Simulation summary

BaMo6Te6 (P-6)
functional: DFT (r2SCAN)
lattice constant a: 9.592 angstrom
lattice parameter c: 4.604 angstrom

K3NaCu4S4 (C2/m)
functional: DFT-PBEsol
atomic volume: 20 Å3/atom

Hf2Al (I4/mcm), (100) surface, 13.5 Å film
functional: DFT (r2SCAN)
work function φ: 3.3 eV

CsMgTlCl6 (P312), (11-20) surface, 6.6 Å film
functional: DFT (r2SCAN)
ionization potential: 7.4 eV